DFT results

InGaZnO4 (P2/m), vanadium (V, which isn't a vacancy) on Ga's site, Ga and Zn ordered in rows, charge +1, spin 1/2, about Cs symmetry, nucleus: O with 1 V at 1.71 Å and 2 Zn at 2.05 Å, 1.71 Å from the atom with the most spin by HSE06 => isotropic ¹⁷O HFCC 8.05 MHz, axial component of the ¹⁷O hyperfine tensor, (A∥ − A<sub>iso</sub>)/2 1.73 MHz, ¹⁷O C<sub>Q</sub> 2.20 MHz, quadrupolar asymmetry parameter η<sub>Q</sub> 0.07, spin density integrated over the atom's Voronoi cell -0.047 electrons, local s-channel spin population (PAW-sphere projection) -0.001 electrons